Relaxed structures from a DFT study of the reaction SiCl4* → SiCl3* + Cl* on Si-terminated IrSi(011) (axes b < a < c) precovered with 5.1 F per nm²

They can include metastable forms and reference structures, such as a clean host or a free molecule. Learned potentials proposed many of the starting structures, and made any amorphous part.

A slab (F8Ir48Si48), relaxed in rev-vdW-DF2 with the first 48 atoms held:
104
Lattice="13.176 0 0 -5.5698 11.9409 0 0 0 25" pbc="T T F"
Si 6.923 2.416 6
Si -0.296 2.818 6
Si 2.237 5.401 6
Si 8.194 5.803 6
Si -2.449 8.386 6
Si 3.507 8.788 6
Si 6.04 11.371 6
Si -1.179 11.774 6
Ir 0.398 0.6 6.788
Ir 4.62 2.107 6.788
Ir 8.888 3.585 6.788
Ir -0.066 5.092 6.788
Ir 4.201 6.571 6.788
Ir 8.423 8.078 6.788
Ir -0.485 9.556 6.788
Ir 3.737 11.063 6.788
Ir 6.696 0.194 7.05
Ir 10.963 1.672 7.05
Ir 2.009 3.179 7.05
Ir 6.277 4.657 7.05
Ir -2.677 6.164 7.05
Ir 1.59 7.643 7.05
Ir 5.812 9.15 7.05
Ir -3.096 10.628 7.05
Si 2.703 0.961 7.837
Si 8.66 1.364 7.837
Si 11.193 3.947 7.837
Si 3.973 4.349 7.837
Si 6.506 6.932 7.837
Si -0.713 7.334 7.837
Si 1.82 9.917 7.837
Si 7.777 10.319 7.837
Si 12.434 0.724 8.916
Si 5.215 1.126 8.916
Si 7.747 3.709 8.916
Si 0.528 4.111 8.916
Si 3.061 6.694 8.916
Si 9.018 7.096 8.916
Si -1.625 9.68 8.916
Si 4.331 10.082 8.916
Ir 10.131 0.415 9.704
Ir 1.222 1.894 9.704
Ir 5.444 3.401 9.704
Ir 9.712 4.879 9.704
Ir 0.758 6.386 9.704
Ir 5.025 7.864 9.704
Ir -3.929 9.371 9.704
Ir 0.339 10.849 9.704
Ir 7.514 1.507 9.884
Ir -1.368 2.977 9.921
Ir 2.822 4.479 9.879
Ir 7.118 5.945 9.886
Ir -1.873 7.471 9.893
Ir 2.43 8.932 9.902
Ir 6.625 10.455 9.882
Ir -2.259 11.914 9.885
Si 3.514 2.26 10.7
Si 9.504 2.654 10.734
Si -1.173 5.267 10.743
Si 4.818 5.627 10.715
Si 7.313 8.239 10.706
Si 0.137 8.602 10.726
Si 2.623 11.221 10.696
Si -4.562 11.605 10.716
Si 1.428 5.47 11.845
Si 0.112 2.125 11.939
Si 6.089 2.505 11.934
Si 8.62 5.103 11.907
Si 3.913 8.059 11.926
Si -3.248 8.469 11.94
Si -0.784 11.025 11.91
Si 5.231 11.446 11.887
Ir 6.825 0.259 12.47
Ir 2.174 3.251 12.471
Ir 6.276 4.842 12.507
Ir -2.57 6.197 12.476
Ir 5.96 9.223 12.481
Ir -3.129 10.82 12.506
Ir 10.952 1.855 12.562
Ir 1.566 7.783 12.568
Ir 4.16 1.309 12.718
Ir 3.678 5.818 12.73
Ir 7.967 7.31 12.727
Ir -0.955 8.865 12.726
Ir 3.27 10.265 12.737
Ir 7.468 11.814 12.733
Ir 8.362 2.883 12.759
Ir -0.494 4.367 12.785
Si 9.047 0.621 13.39
Si 1.857 1.028 13.6
Si 4.373 3.596 13.597
Si 10.364 4.032 13.627
Si 5.663 6.985 13.596
Si 8.16 9.584 13.598
Si 0.996 9.946 13.641
Si 0.262 6.337 14.037
F -0.886 7.059 14.94
F 1.763 1.171 15.196
F 4.529 3.562 15.194
F 10.246 4.145 15.226
F 1.234 5.758 15.188
F 5.566 7.127 15.193
F 8.302 9.568 15.197
F 0.922 10.147 15.233
